Simulation summary

Task: estimate the r2SCAN meta-GGA result for monoclinic Fe2Ga9 intermetallic (space group #14).
Answer: density of states at the Fermi energy 0.29 per eV per atom

Q: What does r2SCAN meta-GGA give for orthorhombic MgZrZnIn intermetallic (space group #47)?
A: The imaginary part of the interband dielectric function at 0.5 eV is 27, the imaginary part of the interband dielectric function at 0.75 eV is 25, the imaginary part of the interband dielectric function at 1 eV is 20, the imaginary part of the interband dielectric function at 1.25 eV is 18, the imaginary part of the interband dielectric function at 1.5 eV is 17 and the imaginary part of the interband dielectric function at 2 eV is 17.

Q: What does r2SCAN+U give for orthorhombic strontium manganese fluoride (SrMnF4) (space group #36)?
A: The mean Mn spin magnetic moment including the spin polarization it induces is 5 μ_B.

Task: estimate the r2SCAN meta-GGA result for tetragonal barium rhodium iridium antimonide (Ba2RhIr3Sb4) (space group #115).
Answer: 5s orbital population per Sb atom (occupied states) 1.6, EF-referenced center of mass of the occupied Sb 5s partial DOS -10.01 eV, 5p orbital population per Sb atom (occupied states) 3.5 and EF-referenced center of mass of the occupied Sb 5p partial DOS -3.80 eV

Q: What does r2SCAN+rVV10 give for rhombohedral europium gadolinium selenide (EuGdSe2) (space group #166)?
A: The wavelength at the reflectance minimum is 480 nm and the reflectance at the dip is 10 %.

Q: What does r2SCAN+rVV10 shifted to the HSE06 gap give for orthorhombic C12H9InO6 (space group #26)?
A: The a-axis refractive index at 589 nm is 2.29, the n (E ∥ b, λ = 589 nm) is 1.63 and the RI at 589 nm (along c) is 1.95.

Task: estimate the r2SCAN meta-GGA result for tetragonal calcium gold aluminum silicide (CaAu2Al4Si) (space group #129).
Answer: D(EF) with spin-orbit interaction 0.24 per eV per atom

Q: What does r2SCAN with spin–orbit coupling give for Na2Te4O9 (space group P-1)?
A: The valence-band spin splitting Δv is 0.00 meV, the valence-band spin-splitting strength αv is 0.00 eV Å, the SOC-induced conduction-band spin splitting is 0.00 meV and the conduction-band spin-splitting coefficient α is 0.00 eV Å.

Q: What does r2SCAN+rVV10 give for Ba6BiAs2Cl3 (space group C2/m)?
A: The abs(CQ) for As is 26.9 MHz and the highest ν_NQR(As) is 13.5 MHz.

Task: estimate the r2SCAN meta-GGA result for ThRu2Ge2 (space group I4/mmm).
Answer: wavelength at the reflectance minimum 420 nm and reflectance at the dip 40 %

Q: What does r2SCAN meta-GGA give for tetragonal Zr2Pd2CuAuIn2 (space group #115)?
A: The average Bader charge of Zr is 1.65 e, the average Bader charge of Pd is -1.05 e, the average Bader charge of Cu is -0.56 e, the average Bader charge of Au is -1.15 e and the average Bader charge of In is 0.25 e.

Q: What does r2SCAN meta-GGA give for tetragonal HfZr2Pt intermetallic (space group #123)?
A: The imaginary part of the interband dielectric function at 3 eV is 12 and the imaginary part of the interband dielectric function at 5 eV is 13.